Simulation summary

According to DFT (r2SCAN), a freestanding sheet of InGaSeS (remark: doubtful) has a harmonic average of the effective mass of holes over crystal directions of 3.202 m_e.
According to DFT (LDA), MoSeTe (space group Pmma, no. 51) has a harmonic average of the effective mass of holes over crystal directions of 1.358 m_e.
At the DFT-PBE level, Mg8ZnCdO10 (space group R-3m) shows a harmonic average of the effective mass of holes over crystal directions of 1.511 m_e.
At the DFT-PBEsol level, Cd4SnSiO8 (space group C2/m, no. 12) (remark: doubtful) shows a harmonic average of the effective mass of holes over crystal directions of 1.646 m_e.